Computed values

According to HSE06+BSE, Ge₂Mg₂S₃Te [Cm, no. 8] has a median photon energy hν for optical transitions of 3.726 eV.
At the hybrid DFT (HSE06) level, MgAgSn [I4/mmm, no. 139] shows a D(E) averaged from about 0.4 eV below to about 0.4 eV above EF of 0.321 states/eV per atom.
At the B1WC level, a neutral Hf-on-Si antisite in HfSnSi2O8 [Cmmm] (24-atom cell) shows a calculated max. energy gap near EF of 4.823 eV and a calculated HOMO-LUMO energy gap ΔEHL of 4.823 eV.
According to DFT-PBEsol, an Ag_Te× center (next to 5 Ag and 1 Bi) in Ag₃BiTe₄ [C2/m, no. 12] (pure-element reservoirs, 24-atom supercell) has an E_f of 1.1 eV.
At the HSEsol level, Mg₂Co₂Ge [P4/mbm, no. 127] shows a D(E) averaged from about 0.4 eV below to about 0.4 eV above EF of 0.278 states/eV per atom, a spin polarization around the Fermi energy of -11.89 % and a maximum spin magnetic moment on a single atom of 1.787 μB.
According to DFT-PBEsol, a Zn_Al center (site 1 of 2) in Ga₃AlN₃As [Cm, no. 8] (1 of 4 replaced) (remark: doubtful: it relaxed to a cell whose proportions differ from the given one's by over 8%) has a D(E) averaged from about 0.4 eV below to about 0.4 eV above EF of 0.051 states/eV per atom.
According to DFT-PBEsol, a V_Ir× center (site 1 of 5) in ordered Hf₀.₇₅Ti₀.₂₅Ir₃ [P4/mmm, no. 123] (pure-element reservoirs, 32-atom supercell) (remark: doubtful) has an E_f of 3.1 eV.
At the DFT (r2SCAN) level, Zr₂GaSeS₃ [C2/m, no. 12] (remark: doubtful: it includes the strain energy of another functional's geometry) shows an alloy formation enthalpy from the P2/m parent compounds Zr₂GaSe₄ and Zr₂GaS₄ of 2.234 meV/atom.
At the PBEsol+SOC level, a V_F× center in KNaTiF₆ [P312, no. 149] (27-atom supercell) shows a net spin magnetization integrated over the cell of 0.993 μB, a maximum spin magnetic moment on a single atom of 0.603 μB and a largest absolute orbital contribution to an atom's magnetic moment of 0.035 μB.
At the PBEsol+SOC level, a (001)-oriented film of HfAg (around 13 angstroms thick, outermost hafnium swapped out for zirconium) shows a work function φ of 4.1 eV.
According to hybrid DFT (HSE06), CaBiO₂I (110) [Cmcm, no. 63] (film thickness 15.7 Å) has a surface energy of 0.6 J/m2.
According to r2SCAN+rVV10, tetragonal TlS (100) [I4/mcm, no. 140] (film thickness 3.8 Å) has an ionization energy of 5.7 eV.
At the HSE12s level, BaZrWN₄ (100) [P2₁/m, no. 11] (film thickness 10.9 Å) shows an electron affinity of 3.0 eV.
According to hybrid DFT (HSE06), the (001) surface of Ru4Ni [Immm] (13.1 Å film) (remark: doubtful: it includes the strain energy of another functional's geometry) has a surface energy of 2.8 J/m2.
At the DFT-PBEsol level, CsCl-type ThSe (110) (film thickness 20.4 Å) shows a surface energy of 1.2 J/m2.
According to DFT-PBEsol, BaPd₅Ga₂ [Immm, no. 71] has a K0 of 109 GPa.
According to v2-sregTM, an Al_B center in Mg₂B [P3̄m1, no. 164] (1 of 18 replaced) has a D(E) averaged from about 0.4 eV below to about 0.4 eV above EF of 0.320 states/eV per atom.
At the r2SCAN+rVV10 level, Ni₂AuSn₄ (112̄0) [R3̄m, no. 166] (film thickness 8.4 Å) shows a D(E) averaged from about 0.2 eV below to about 0.2 eV above EF of 0.582 states/eV per atom.
According to hybrid DFT (HSE06), KAgInCl₆ (100) [C2, no. 5] (film thickness 6.9 Å) has a work function φ of 7.2 eV.
According to r2SCAN+D3(BJ)-ATM, a neutral Cd vacancy (site 1 of 8) in Cd4S3Se [R3m] (48-atom cell) has a calculated max. energy gap near EF of 1.189 eV and a calculated HOMO-LUMO energy gap ΔEHL of 0.000 eV.
At the HSE06+D3 level, InGaSSe [P3m1, no. 156] shows a calculated electronic band gap of 1.5 eV.
At the DFT-PBEsol level, Tl substituting for In in InCrO2 [R-3m] (1 in 7) shows an a-axis length of 2.985 Å, a c of 19.85 Å, an average bond length at the dopant site (2 nearest neighbors) of 2.438 Å and a relative change in mean atomic volume of 1.270 %.
According to DFT (LDA), PtGaAl4 [Fddd] (remark: doubtful) has a D(E) averaged from about 0.4 eV below to about 0.4 eV above EF of 0.254 states/eV per atom.
At the DFT-PBEsol level, the (110) surface of LaPtAs [I41md] (8.9 Å film) shows a D(E) averaged from about 0.2 eV below to about 0.2 eV above EF of 0.346 states/eV per atom.
At the hybrid DFT (HSE06) level, an As_Sb× center (site 2 of 5) in In₆AsSb₅ [P4mm, no. 99] (24-atom supercell) shows a D(E) averaged from about 0.4 eV below to about 0.4 eV above EF of 0.349 states/eV per atom.
At the r2SCAN+D3(BJ) level, In₃BP₄ [Pmm2, no. 25] (remark: doubtful: it includes the strain energy of another functional's geometry) shows a formation energy per atom of -0.2 eV/atom.
According to DFT (r2SCAN), an Al_Zn center in MgCdZn₂S₄ [I4̄2m, no. 121] (1 of 8 replaced) has a substitution energy E_sub of 1.0 eV.
According to DSH, ordered AlAs₀.₈₇₅Sb₀.₁₂₅ [Cm, no. 8] has a calculated max. energy gap near EF of 1.732 eV and a calculated HOMO-LUMO energy gap ΔEHL of 1.732 eV.
According to HISS, the (101) surface of Zr3RuFe2 [P4/mmm] (12.0 Å film) (remark: doubtful) has a work function φ of 3.8 eV.
At the HISS level, BeZnCd₂SeTe₃ [Cm, no. 8] shows a longitudinal wave speed cL in a polycrystal of 3.804 km s⁻¹, an aggregate shear-wave velocity VS of 1.999 km s⁻¹ and a Debye temperature derived from elastic moduli of 218.4 K.
According to hybrid DFT (HSE06), HfGeSi₂O₈ [Immm, no. 71] has a calculated max. energy gap near EF of 4.550 eV and a calculated HOMO-LUMO energy gap ΔEHL of 4.550 eV.
According to r2SCAN+D3(BJ), a Sn_Te center (site 1 of 3) in 1T'-TaTe₂ (8.33% Sn doping) has a D(E) averaged from about 0.4 eV below to about 0.4 eV above EF of 0.472 states/eV per atom.